Simulation summary

A surface W atom (bonded to 10 W, and to Ta of the adsorbate; level with the adsorbate-free surface's top heavy atom) beside reacted TaCl5 (split into Cl4Ta (on W) and Cl (on W)) on clean W(110) (coverage 0.88 per nm²) was studied in RPBE ΔSCF on r²SCAN+rVV10 geometries (remark: its lab check passed, but had no case like this; other products may be lower), where its core-level W 4f7/2 binding energy (from the Fermi level, calibrated to one measured line) equals 30.95 eV and its core-level W 4f7/2 binding-energy shift (relative to the substrate's own line) equals -0.44 eV.